Calculated properties

crystal	case	theory	remark	result
splitting of chemisorbed SiH2Cl2 into adsorbed SiH2Cl and a chlorine adatom on Si-terminated NbSi2(10-12)	-	optB88-vdW//rev-vdW-DF2	the same calculation in rev-vdW-DF2 missed its lab check	transition-state energy relative to the adsorbed reactant 0.26 eV; transition-state energy relative to the gas-phase reactant -0.53 eV
bare TiN(100)	reaction iPrOH → C3H7O* + H* (by C-H scission, on the surface's metal atoms; iPrOH = isopropanol), 1.16 nm² cell	RPBE//r2SCAN+rVV10	not checked against measurements	E(adsorbed products) − E(separated reactants), with the surface annealed 0.94 eV
gas-phase dissociation GaCl2(OPh)⁻ → GaCl(OPh) + Cl⁻	-	ωB97M-V//ωB97X-D3(BJ)	not checked against measurements	E_diss at 0 K 2.46 eV
diffusion of the Ge interstitial or interstitialcy along the Σ5 (210)[001] symmetric tilt grain boundary in diamond-cubic Si	charge 0	PBEsol	not checked against measurements	energy of segregation of the defect from the Si bulk (negative when exothermic) -1.27 eV
the gas-phase dissociation InCl(NMe3)⁻ → In(NMe3) + Cl⁻	-	ωB97M-V//ωB97X-D3(BJ)	not checked against measurements	E_diss at 0 K 1.18 eV
gaseous ScCl3(C2H4)	name: trichloro(ethylene)scandium	PBE0-D3(BJ)//ωB97X-D3(BJ)	not checked against measurements	vertical IE 10.66 eV; adiabatic ionisation energy to the rearranged cation 9.98 eV; EA_v 1.22 eV; adiabatic electron affinity 2.02 eV; negative-ion vertical detachment energy 2.81 eV
Ru(C2H5)Cp(CO) adsorbed on Ru(0001)	-	RPBE//rev-vdW-DF2	the same calculation in rev-vdW-DF2 missed its lab check; some starts fell apart, so it may be short-lived	formation energy relative to Ru(s), CH4(g), H2O(g) and H2(g) 9.98 eV
interface between two C11b MoSi2(110) slabs with an interlayer of 7.1 Cl atoms per nm²	bottom-up layer sequence, 0° between close-packed rows	PBEsol + Landauer transport	the same calculation in r2SCAN missed its lab check on sharp joins of pure metals; an idealized interface; sensitive to the cell, as the crystal has few channels	area-specific resistance 17.2 fΩ m²; mean electron reflectivity 67.6 %; ballistic Landauer conductance per unit area 0.03933 ×10¹⁵ S/m²
elementary step SiCl3* + * → SiCl2* + Cl* on Mo(321)	-	harmonic transition-state theory on optB88-vdW//rev-vdW-DF2	the same calculation in rev-vdW-DF2 missed its lab check on barriers; a reactant or product has no intact minimum; further bonds break past the saddle	base-10 logarithm of the forward reaction rate constant in s⁻¹ at 200 °C 12.0; base-10 logarithm of the forward reaction rate constant in s⁻¹ at 300 °C 12.1; base-10 logarithm of the forward reaction rate constant in s⁻¹ at 400 °C 12.2
splitting of chemisorbed AlClF2 into adsorbed AlF2 and a chlorine adatom on Al-terminated Al3Ti(110)	-	RPBE//rev-vdW-DF2	-	transition-state energy relative to the adsorbed reactant 0.40 eV; transition-state energy relative to the gas-phase reactant -1.11 eV
bare MgO (100) substrate	Cl atom (bonded to Mo) of intact adsorbed MoO2Cl2, coverage 0.71 × 10¹⁴ cm⁻²	PBEsol ΔSCF on r2SCAN+rVV10 geometries	its lab check passed, but had no case like this; a bond of the surface opens; less sure, as electrons probably drifted into a level that the hole pulls down	Cl 2p3/2 XPS peak position on a binding-energy scale zeroed at the adsorbate-free surface's vacuum level and calibrated with one measured line 203.21 eV
m-HfO2	pair made of a H interstitial defect and a N interstitial defect, charge 0, atom: O with 1 N at 1.49 Å and 3 Hf at 2.18 to 2.21 Å, 1.5 Å from the defect	HSE06 ΔSCF on r2SCAN geometries	such values missed their lab check	O 1s XPS chemical shift vs. the equivalent site in the defect-free crystal 2.25 eV; O 1s XPS chemical shift vs. the mean of all oxygen sites in the defect-free crystal 1.99 eV